According to r²SCAN, F on O's site next to N on O's site in β-Ga2O3 in C2/m (remark: F_O–N_O(+4) may not be converged) has a complex binding energy (F_O[+1] + N_O[+3] -> (F_O-N_O)[+4], positive means attraction) of -1.15 eV.
According to r2SCAN with HSE06 band edges, a praseodymium dopant on a zinc site in ordered inverse spinel zinc orthotitanate (4c position, (x, y, z) = (0.25, 0.25, 0.62)) (remark: further charges may be stable) has an E_ZPL (hole capture, initial charge 0) of 3.67 eV, a reorganisation energy λ for hole capture by a centre of charge 0 of 0.77 eV, an average phonon energy ⟨ħω⟩ for hole trapping at a defect of charge 0 of 68 meV, a lower limit of the Huang-Rhys parameter for hole capture at q = 0 of 11.2, a classical hole capture barrier from the configuration coordinate diagram (initial charge 0) of 2.73 eV and a luminescence band maximum for radiative capture of a hole by the defect with charge 0 of 2.90 eV.